## dissociation of adsorbed BH3 into adsorbed BH2 and H on (CH3)3CN-precovered Mo(321) (3.0 (CH3)3CN per nm²), 1.67 nm² cell
optB88-vdW//rev-vdW-DF2 results
remark: not checked against measurements; the layer rearranges into a lower form than its reference; the layer has a lower arrangement that the search missed; the search may have missed a lower arrangement of the layer
ΔrE for separately adsorbed species: -0.71 eV

## CH3CH2CH2CH* dissociation to CH3CH2CH2C* + H* at the (111) surface of platinum
optB88-vdW//rev-vdW-DF2 results
remark: not checked against measurements
ΔrE for separately adsorbed species: -0.69 eV

## reaction Si3H8* → SiH3SiH2* + SiH3* on Ni-terminated δ-Ni2Si(100) (axes b < a < c) precovered with 13.4 Si per nm², 1.05 nm² cell
RPBE//rev-vdW-DF2 results
remark: not checked against measurements; the surface itself rearranges
ΔrE for separately adsorbed species: -1.51 eV

## cyclo[CCH(O)CH2CH2CCHCH2CH2](ads) + O(ads) → cyclo[CCH(O)CH2CH2CCHCHCH2](ads) + OH(ads) on Rh(100)
optB88-vdW//rev-vdW-DF2 results
remark: not checked against measurements
ΔrE for separately adsorbed species: -0.55 eV

## otherwise H-covered Si(001)-2×1, with its top layer of Ge, reaction Ga(C2H5)2* → GaH(C2H5)* + C2H4(g) (β-hydride elimination; the group's β H atom goes to the Ga atom that bore the alkyl) at the two atoms of one dimer (Ge-Ga(C2H5)2 and Ge-H), 2.36 nm² cell
RPBE//r2SCAN+rVV10 results
remark: not checked against measurements
reaction energy to the separated products: 0.96 eV
surface reaction energy before desorption of the gaseous product: 0.95 eV
energy of desorption of the volatile reaction product: 0.01 eV

## fluorosilicate glass (SiOF) with 7 atomic percent fluorine (model composition Si36F8O68), reaction Si-O + HBr → Si-Br + H-O of one molecule with one Si-O bond, at one 1.62 Å bond picked for a low transition state, with the attacked Si bonded to 1 F and 3 O, and the leaving O to 2 Si at an angle of 122° to the bond
rev-vdW-DF2 on r2SCAN+rVV10 geometries results
remark: the same calculation in r2SCAN+rVV10 missed its lab check on reaction energies; the glass is a bond-switching model; the attacked bond doesn't fully break
energy of the product minus that of the free molecule plus the empty glass: 0.48 eV

## cyclo[CH(SiH3)CHCHCHCH](a) → cyclo[CH(SiH2)CHCHCHCH](a) + H(a) step on a Mo5Si3(110) slab with Si termination
rev-vdW-DF2 results
remark: not checked against measurements
ΔrE for separately adsorbed species: -0.86 eV

## CH3CH2I* → C2H5* + I* on Ir(111) with 1.9 hfac ligands per nm² preadsorbed, 1.61 nm² cell, hfac: hexafluoroacetylacetonate
optB88-vdW//rev-vdW-DF2 results
remark: not checked against measurements
ΔrE for separately adsorbed species: -1.04 eV

## reaction of adsorbed Hf(N(CH3)2) with adsorbed H to form adsorbed Hf and adsorbed HN(CH3)2 on the Hf/N-terminated HfN(100) surface
RPBE//rev-vdW-DF2 results
remark: this method puts whole depositions too far uphill
ΔrE for separately adsorbed species: 1.31 eV

## hydroxylated α-Al2O3(1-102) with 4.1 μ1-OH and 4.1 μ-OH per nm², etch step *Al + *OH + HF(g) → *Al-F + H2O(g) (HF turning OH into H2O), 1.22 nm² cell
HSE06-D3(BJ)//r2SCAN+rVV10 results
remark: not checked against measurements
ΔE_rxn with reactants and products at infinite separation: -0.22 eV
E(separated products) − E(separated reactants) at the best site found: -0.52 eV
ΔE_rxn from isolated reactants to adsorbed products (before desorption): -1.96 eV

## reaction Ti(CH3)2Cp2* + H* → Ti(CH3)Cp2* + CH4* on Si/Ti-terminated Ti5Si3(0001)
RPBE//rev-vdW-DF2 results
remark: this method puts whole depositions too far uphill; the program warned about an electronic state; an adsorbate's ring lies on the surface, and has nearly left its metal
ΔrE for separately adsorbed species: -0.38 eV

## reaction Al(acac)Cl2* → Al(acac)Cl* + Cl* on Al-terminated Ni2Al3(10-11), acac: acetylacetonate
rev-vdW-DF2 results
remark: this method puts whole depositions too far uphill
ΔrE for separately adsorbed species: -0.27 eV